Q: What does DFT-HSE06 give for the Hf_Si defect near the polar-face SiO$_{2}$/4H-SiC interface (2.5 Å into the amorphous SiO2 from interface 2, the C face, (000-1), of 4H-SiC against SiO2, at a site bonded to 1 C + 3 O) (remark: one site in one model; includes a wider rearrangement of the stack; its rebonding leaves an atom further out short of a bond; this method missed its lab check)?
A: The transition level above valence band of 4H-SiC (+1/-1) is 1.50 eV, the transition level below conduction band of 4H-SiC (+1/-1) is 1.63 eV, the transition level above valence band of amorphous SiO2 (+1/-1) is 3.76 eV, the transition level below conduction band of amorphous SiO2 (+1/-1) is 3.71 eV, the transition level above valence band of 4H-SiC (-1/-2) is 2.54 eV and the transition level below conduction band of 4H-SiC (-1/-2) is 0.60 eV.